[r2SCAN+rVV10//rev-vdW-DF2] elementary step *BN → *B + *N on Mo(110) (remark: the same calculation in rev-vdW-DF2 missed its lab check): Ea from the adsorbed reactant = 1.39 eV